HfLaRh2 (P4/mmm, tetragonal)
functional: r2SCAN
permittivity at 633 nm (ε1): -4.2
permittivity at 633 nm (ε2): 18

AlGa2RhSc3Sn2 (Amm2, orthorhombic)
functional: r2SCAN
permittivity at 633 nm (ε1): 6.2
permittivity at 633 nm (ε2): 22

Au2Ca3Ge4 (C2/m, monoclinic)
functional: r2SCAN
permittivity at 633 nm (ε1): 3.6
permittivity at 633 nm (ε2): 16

Ca2Fe2O7 (Fd-3m, cubic)
functional: r2SCAN+U
permittivity at 633 nm (ε1): 5.7
permittivity at 633 nm (ε2): 12

FeInV6 (Pm-3, cubic)
functional: r2SCAN
permittivity at 633 nm (ε1): -8.5
permittivity at 633 nm (ε2): 27

AlBa2OSr (P4/mmm, tetragonal)
functional: r2SCAN+rVV10
permittivity at 633 nm (ε1): 1.5
permittivity at 633 nm (ε2): 9.8

TbCuSi (P63/mmc)
functional: r2SCAN
permittivity at 633 nm (ε1): -7.3
permittivity at 633 nm (ε2): 13

BaP4Rh2 (I4/mmm, tetragonal)
functional: r2SCAN
permittivity at 633 nm (ε1): 2.1
permittivity at 633 nm (ε2): 12

Sr2Pt6GeSi (C2/m)
functional: r2SCAN
permittivity at 633 nm (ε1): -0.33
permittivity at 633 nm (ε2): 21

BaZn2Sn2 (I4/mmm)
functional: r2SCAN
permittivity at 633 nm (ε1): 3.7
permittivity at 633 nm (ε2): 25

HfMgNiRh (F-43m, cubic)
functional: r2SCAN
permittivity at 633 nm (ε1): 2.3
permittivity at 633 nm (ε2): 7.7

Sr3PdPt6B2 (R-3m)
functional: r2SCAN
permittivity at 633 nm (ε1): -6.3
permittivity at 633 nm (ε2): 15

ZnSc5S8 (F-43m)
functional: r2SCAN
permittivity at 633 nm (ε1): 5.8
permittivity at 633 nm (ε2): 0.87

AgGeSi2Sr2 (Fmmm, orthorhombic)
functional: r2SCAN
permittivity at 633 nm (ε1): 14
permittivity at 633 nm (ε2): 13

La2Mg3Ni2Zn (Cm, monoclinic)
functional: r2SCAN
permittivity at 633 nm (ε1): -3.2
permittivity at 633 nm (ε2): 27

Zr6GeTe2 (P-62m)
functional: r2SCAN
permittivity at 633 nm (ε1): -5.5
permittivity at 633 nm (ε2): 31

AsSbSr (Pm, monoclinic)
functional: r2SCAN+rVV10
permittivity at 633 nm (ε1): 9.3
permittivity at 633 nm (ε2): 15

Au3Ba2MgSn4 (P-4m2, tetragonal)
functional: r2SCAN
permittivity at 633 nm (ε1): 1.1
permittivity at 633 nm (ε2): 15

Ir3Rh3V2 (P-6m2, hexagonal)
functional: r2SCAN
permittivity at 633 nm (ε1): 7.5
permittivity at 633 nm (ε2): 61

AlCoFeMn (F-43m, cubic)
functional: r2SCAN
permittivity at 633 nm (ε1): 5.2
permittivity at 633 nm (ε2): 27

Y3Rh2Cu (P4/mmm)
functional: r2SCAN
permittivity at 633 nm (ε1): -4.7
permittivity at 633 nm (ε2): 10

N5Zr4 (I4/m, tetragonal)
functional: r2SCAN
permittivity at 633 nm (ε1): 6.0
permittivity at 633 nm (ε2): 1.7

Sc2NbRh5B2 (P4/mbm)
functional: r2SCAN
permittivity at 633 nm (ε1): 11
permittivity at 633 nm (ε2): 21

B2Ir2Nd (Fddd, orthorhombic)
functional: r2SCAN
permittivity at 633 nm (ε1): 8.2
permittivity at 633 nm (ε2): 11